Computed values

[MACE-MPA-0 (machine-learned potential)] EuGe2-type CaSi2 (P-3m1), -0.75% biaxial strain in the (11-20) plane: lowest optical phonon at the zone centre (negative if imaginary) = 177.3 cm⁻¹
[PET-OMAD-S (machine-learned potential)] GaAlAsBi (Pmm2): lowest optical phonon at the zone centre (negative if imaginary) = 53.29 cm⁻¹
[PBEsol] Al2PAs (R3m), +3.6% biaxial strain in the (0001) plane, other dimensions held: lowest optical phonon at the zone centre (negative if imaginary) = 91.39 cm⁻¹, mean electronic relative permittivity = 9.258
[PBEsol] LaTaO4 (C2/c): lowest optical phonon at the zone centre (negative if imaginary) = 101.1 cm⁻¹
[PBE] cerium hexaboride (CeB6) (Pm-3m), [111] axis strained uniaxially by +0.5%: lowest optical phonon at the zone centre (negative if imaginary) = 167.4 cm⁻¹
[optB88-vdW] ZrSSe (P3m1), [11-20] axis strained uniaxially by +2.4%: lowest optical phonon at the zone centre (negative if imaginary) = 105.9 cm⁻¹
[r2SCAN] Bi2Te2S, two-dimensional crystal: lowest optical phonon at the zone centre (negative if imaginary) = 33.75 cm⁻¹
[MACE-MPA-0 (machine-learned potential)] RuCuGa4 (Pmmm): lowest optical phonon at the zone centre (negative if imaginary) = 69.67 cm⁻¹
[PET-OMat-S (machine-learned potential)] ZrNbCN (P4/mmm), +1.2% biaxial strain in the (001) plane: lowest optical phonon at the zone centre (negative if imaginary) = 192.6 cm⁻¹
[PBEsol] InAl5As6 (P3m1), strained +3.6% in shear between [1-100] and [11-20]: lowest optical phonon at the zone centre (negative if imaginary) = 34.97 cm⁻¹
[PBE] antifluorite sodium selenide (Fm-3m), uniaxial ε_[001] = +2%, ε⊥ = 0: lowest optical phonon at the zone centre (negative if imaginary) = 147.9 cm⁻¹, mean electronic relative permittivity = 3.915
[PBEsol] ordered HgS0.5Se0.5 (P3m1): lowest optical phonon at the zone centre (negative if imaginary) = 21.55 cm⁻¹
[PBE] cubic ZrO2 (Fm-3m), at 8 GPa: lowest optical phonon at the zone centre (negative if imaginary) = 252.2 cm⁻¹
[PBEsol] calcite-type aluminum orthoborate (R-3c): lowest optical phonon at the zone centre (negative if imaginary) = 312.0 cm⁻¹
[PET-OMat-S (machine-learned potential)] Ba2TiNbO6 (P4/mmm): lowest optical phonon at the zone centre (negative if imaginary) = 80.11 cm⁻¹
[PET-OMAD-S (machine-learned potential)] SnGeSi14 (P-42m): lowest optical phonon at the zone centre (negative if imaginary) = 75.76 cm⁻¹
[SevenNet-0 (machine-learned potential)] LiTlF4 (R-3m): lowest optical phonon at the zone centre (negative if imaginary) = -163.2 cm⁻¹
[RPBE+U] ordered Cd0.5Hg0.5S0.5Se0.5 (P3m1): lowest optical phonon at the zone centre (negative if imaginary) = 28.27 cm⁻¹
[SevenNet-l3i5+D3(BJ) (machine-learned potential)] ordered InGa0.5Al0.5O3 (P-6m2): lowest optical phonon at the zone centre (negative if imaginary) = 86.47 cm⁻¹
[MACE-MPA-0 (machine-learned potential)] SrZrO2Te (P4/mmm): lowest optical phonon at the zone centre (negative if imaginary) = -210.4 cm⁻¹
[PBE+D3(BJ)] HfPtS4 (P2/m): lowest optical phonon at the zone centre (negative if imaginary) = -83.71 cm⁻¹
[GFN1-xTB (tight binding)] lonsdaleite germanium, strained +3.6% in shear between [11-20] and [0001]: lowest optical phonon at the zone centre (negative if imaginary) = 49.05 cm⁻¹
[MACE-MPA-0 (machine-learned potential)] Pb2SnTiO6 (Pmm2): lowest optical phonon at the zone centre (negative if imaginary) = -40.90 cm⁻¹
[GFN1-xTB (tight binding)] WZrSe4 (P-6m2): lowest optical phonon at the zone centre (negative if imaginary) = 16.67 cm⁻¹
[GFN1-xTB (tight binding)] Pb4TeSe3 (Pm-3m), -1.2% uniaxial strain along [111]: lowest optical phonon at the zone centre (negative if imaginary) = -64.11 cm⁻¹
[PET-OMat-S (machine-learned potential)] Mo2Cr2CN3 (P3m1): lowest optical phonon at the zone centre (negative if imaginary) = 124.9 cm⁻¹
[PBEsol] γ-silicon nitride (Fd-3m), at p = 1.5 GPa: lowest optical phonon at the zone centre (negative if imaginary) = 310.6 cm⁻¹, mean electronic relative permittivity = 5.287; vs experiment: Si3N4 (amorphous) at ambient pressure: electronic permittivity = 3.8
[PBEsol] NaY2FeO6 (R-3): lowest optical phonon at the zone centre (negative if imaginary) = 151.8 cm⁻¹
[PBE] BaHCl (P63/mmc): lowest optical phonon at the zone centre (negative if imaginary) = 60.76 cm⁻¹
[MACE-MPA-0+D3(BJ) (machine-learned potential)] ordered Hf0.25Zr0.75S2 (Amm2): lowest optical phonon at the zone centre (negative if imaginary) = 50.12 cm⁻¹
[PBEsol] CaTiO3 (Pm-3m), on the lattice of SrTiO3: lowest optical phonon at the zone centre (negative if imaginary) = -160.9 cm⁻¹, mean electronic relative permittivity = 6.393, long-wavelength refractive index (mean over directions) = 2.529, birefringence (extraordinary less ordinary index) = 0.000; vs experiment: unstrained CaTiO3 (Pnma): electronic permittivity = 6 (square of refractive index); unstrained CaTiO3 (perovskite, Pnma): refractive index = 2.34 (mean index), size of the birefringence = 0.017 (at 589 nm)
[PET-OMat-S (machine-learned potential)] VCo2Pb (Fm-3m): lowest optical phonon at the zone centre (negative if imaginary) = 154.9 cm⁻¹